Simulation summary

| Formula | System | Theory | Remark | Result |
|---|---|---|---|---|
| amorphous SiCN:H with a hydrogen content of 39 at.% (simulation cell Si36N22C28H54) | reaction Si-C + HBr → Si-Br + H-C of one molecule with one Si-C bond, lowest located in a site search for this bond type | r2SCAN+rVV10 | barely checked against measurements; the glass is a bond-switching model; probably about 0.2 eV too low, to judge by coupled cluster on molecules; the molecule may have easier ways to react | transition-state energy (relative to the free gas and the empty glass) -0.20 eV |
| amorphous InGaO_x (In/Ga = 3/1) | In atom (with a share of the trapped electrons; neighbours O at 2.05, 2.12 and 2.13 Å; nearest metal In at 2.84 Å; 2.87 Å from the defect) at interstitial H (charge -1; as a hydroxyl; nearest metals In at 2.6 Å, In at 2.7 Å, In at 2.8 Å, In at 2.9 Å and In at 3.1 Å) | r2SCAN ΔSCF | not checked against measurements; a learned potential made the glass; it may ionize in a larger cell; metals trap two of the electrons, and in HSE06 such forms are almost never as stable as charge +1; without the cell's charged background, about 0.2 eV higher per unit of positive charge | core-level In 3d binding-energy shift (relative to its element's mean in the defect-free film) -0.54 eV |
| H/Si(111) at a coverage of one H on every top-layer Si atom | etch step (*Si)GeI3 → *SiI + GeI2(g) (GeI2 leaving), A_cell = 1.15 nm² | transition-state theory on RPBE//r2SCAN+rVV10 | r2SCAN+rVV10 missed its lab check on barriers | log10 of the rate constant of crossing the barrier in s⁻¹ (25 °C) -1.1; log10 of the rate constant of crossing the barrier in s⁻¹ (250 °C) 4.8; log10 of the rate constant of crossing the barrier in s⁻¹ (600 °C) 8.0 |
| clean NiSi(010) (Pnma setting, b the shortest axis) | HfCl4 adsorbed on a full inhibitor layer of aniline (bound by aniline → C6H6N* + H*; 2.7 per nm²), less one molecule per cell,, 1.13 nm² slab cell, gas phase at 10 Pa | transition-state theory on rev-vdW-DF2//r2SCAN+rVV10 | not checked against measurements; the slab has a lower form; with estimated vibrations | log10 of the equilibrium fractional coverage by the intact molecule, ignoring reactions (250 °C) -3.2 |
| solid C8H5F15Si (SMILES CC[Si](C(F)(F)C(F)(F)F)(C(F)(F)C(F)(F)F)C(F)(F)C(F)(F)F) | crystal of discrete molecules, P212121, 4 f.u. per primitive cell | r2SCAN-D4//rev-vdW-DF2 | the same calculation in rev-vdW-DF2 missed its lab check on differences between like compounds | static sublimation energy (no vibrations) 70.8 kJ/mol; sublimation enthalpy at 298 K (estimated as the static energy minus 2RT) 65.8 kJ/mol; D4 dispersion part of the static sublimation energy 45.3 kJ/mol |
| a-In–Ga–Zn–O with cation ratio In:Ga:Zn = 1:1:2 | In atom (with a share of the trapped electrons; neighbours O at 2.14, 2.15, 2.29 and 2.31 Å; nearest metal In at 2.80 Å; 5.02 Å from the defect) at interstitial H (charge -1; as a hydroxyl; nearest metals Ga at 2.4 Å, In at 2.6 Å, Zn at 2.9 Å, Ga at 3.1 Å and Ga at 3.3 Å) | LAK ΔSCF on r2SCAN geometries | not checked against measurements; a learned potential made the glass; metals trap two of the electrons, and in HSE06 such forms are almost never as stable as charge +1; includes a lasting rearrangement of the glass; without the cell's charged background, about 0.2 eV higher per unit of positive charge | core-level In 3d binding-energy shift (relative to its element's mean in the defect-free film) -0.37 eV |
| tetragonal (P42/nmc) ZrO2 with Y on 6.25% of the cation sites, Gd on 6.25% of the cation sites and compensating vacancies on 3.12% of the O sites | stress-free, one quasi-random Zr28Y2Gd2O62 cell | r2SCAN+rVV10 | - | effective coordination number of Y 7.6; mean bond length of Y 2.312 Å; effective coordination number of Zr 6.7; mean bond length of Zr 2.154 Å; effective coordination number of Gd 7.9; mean bond length of Gd 2.377 Å |
| bare Ru(0001) | band of the bend of NH bonded to N and two Ru (the lower in wavenumber of 2 such; one mode per cell) at the reacting site after the step N2H4 → NHNH2* + H* (N2H4 dissociates at a bond to H), 1.0 nm² cell | r2SCAN+rVV10 | not checked against measurements; the product may have lower forms | infrared intensity (per cell, field normal to the surface) 0.0 km/mol |